MACE-MPA-0 (machine-learned potential) predicts that Bi2Sb4As3Se3 [P-1] has a shear modulus (Hill average) of 14.54 GPa, a Young's modulus (Hill average) of 37.15 GPa, a highest zone-centre vibration of the computed cell of 148.7 cm⁻¹, a Poisson's ratio (Hill average) of 0.277, a longitudinal speed of sound in a polycrystal of 2.609 km/s and a transverse speed of sound in a polycrystal of 1.448 km/s.

PBEsol gives Al6P2AsSb3 [P3m1] ((11-20) plane strained biaxially by +3%, remaining dimensions unchanged) a lowest optical phonon at the zone centre (negative if imaginary) of 35.69 cm⁻¹.

PBEsol+D3(BJ) gives ZnO a computed band gap of 0.72 eV. When it is measured, the band gap is 3.44 eV (0 K).

HSE06 gives Ba2PbGeO6 [P21] a computed band gap of 3.24 eV.